Crystal & Method & Volume expansion caused by the dopant [Å^3] & E_res after dopant removal [eV] & Magnitude of the residual volume change after removing the dopant [Å^3] \\
\hline
Ga-doped a-Ti0.50Si0.50/Si contact (sample 1, dopant on Si site 1 in plane 5, with 4 Si neighbors) & r²SCAN & 0.238 & 0.00033 & 0.044 \\
B substituting for Si on the film side of the interface between Si and amorphous Ti0.50Si0.50 (sample 1, site 8, coordinated by 7 Ti and 1 Si) & r²SCAN & -6.39 & 0.00040 & 0.25 \\
P in a void of the film (site 1, with 3 Ti and 3 Si as neighbours) at a contact of amorphous Ti0.50Si0.50 on Si, sample 23 & r²SCAN & 4.78 & 0.00090 & 0.15 \\
S substituting for Ge in atomic layer 1 (site 7, coordinated by 3 Ti, 2 Ge and 1 Si) in wide sample 3 of the interface between Si0.5Ge0.5 and amorphous Ti0.50(Si,Ge)0.50 & r²SCAN & 3.32 & 0.0010 & 0.26 \\
Sb for Si in plane 2 (site 1, with 3 Ge and 1 Si as neighbours) at a contact of amorphous Ti0.50(Si,Ge)0.50 on Si0.5Ge0.5, wide sample 1 & r²SCAN & 7.39 & 0.00061 & 0.014 \\
P for Si in plane 1 (site 3, with 2 Ti, 2 Ge and 2 Si as neighbours) at a contact of amorphous Ti0.33(Si,Ge)0.67 on Si0.5Ge0.5, sample 4 & r²SCAN & -2.30 & 0.0017 & 0.22 \\
As-doped a-Ti0.33Si0.67/Si contact (sample 4, dopant on Si site 1 in plane 3, with 4 Si neighbors) & r²SCAN & -0.174 & -0.00010 & 0.15 \\
Ga for Si in plane 2 (site 2, with 2 Ge and 2 Si as neighbours) at a contact of amorphous Ti0.50(Si,Ge)0.50 on Si0.5Ge0.5, sample 3 & r²SCAN & -4.84 & 0.0025 & 0.79 \\
Se for Si in the film (site 12, with 5 Ti and 3 Si as neighbours) at a contact of amorphous Ti0.50Si0.50 on Si, sample 24 & r²SCAN & 7.60 & 0.00074 & 0.054 \\
wide sample 4 of an amorphous Ti0.50Si0.50 contact on Si with S at interstitial site 1 of the film (neighbours: 1 Ti, 5 Si) & r²SCAN & 5.47 & 0.00089 & 0.33 \\
substitutional Sb on Si site 4 (1 Ti and 4 Si neighbors) in layer 2 of the a-Ti0.50Si0.50/Si interface (sample 15) & r²SCAN & 9.77 & 0.0014 & 0.084 \\
In-doped a-Ti0.50Si0.50/Si contact (sample 7, dopant on Si site 1 in plane 3, with 4 Si neighbors) & r²SCAN & 7.93 & 0.00055 & 0.13 \\